Computed values

rhombohedral calcium platinum oxide (Ca2Pt3O8) (R-3m, rhombohedral), substitutional Cl impurity at the O site (Cl(O)), direct coordinates 0 0 0.1, Wyckoff symbol 6c | r²SCAN with HSE06 band edges (remark: further charges may be stable) | zero phonon line (hole capture at charge -1) 1.78 eV | relaxation energy (hole capture at charge -1) 0.77 eV | mean phonon energy (hole capture at charge -1) 19 meV | lower bound on the Huang Rhys factor (hole capture at charge -1) 39.8 | classical barrier to nonradiative capture (hole capture at charge -1) 0.33 eV | emission peak if radiative (hole capture at charge -1) 1.01 eV
monoclinic dysprosium oxysulfate(3 1 0) slab (C2/c, monoclinic), terminated by O over 4 O | DFT (r2SCAN) | surface energy 0.77 J/m²
tetragonal intermetallic HfZrMnRh(1 0 1) slab (P4mm, tetragonal), terminated by Hf over Rh and, on the other side, terminated by Mn over Zr | DFT (r2SCAN) | mean surface energy 2.55 J/m² | mean tensile surface stress averaged over directions 1.9 N/m
monoclinic Hg2(AsO4)F (C2/c, monoclinic), native O interstitial (O(i)) | r²SCAN with HSE06 band edges | transition level above valence band (-1/-2) 1.74 eV | transition level below conduction band (-1/-2) 0.47 eV
monoclinic magnesium cadmium oxide (Mg2CdO3) (Cc, monoclinic), (3 3 -1) slab, terminated by O over Mg2CdO, from the bulk band edges | hybrid DFT (HSE06) | electron affinity 3.43 eV
cubic LiSr2(CN2)Br3 (Fd-3m, cubic), electron trapped by its own lattice distortion | DFT (r2SCAN) | trapping energy 0.58 eV | level below conduction band 2.87 eV | distortion energy 2.29 eV
tetragonal Ag2AlBS4 (I-4, tetragonal), interstitial H atom (H(i)), growth conditions giving the lowest defect formation energy | r²SCAN with HSE06 band edges | formation energy with Fermi level in mid gap 1.68 eV
monoclinic Ag2Ga2Se3S(1 1 0) slab (C2, monoclinic), terminated by Ag over Se, from the bulk band edges | hybrid DFT (HSE06) | ionization energy 5.85 eV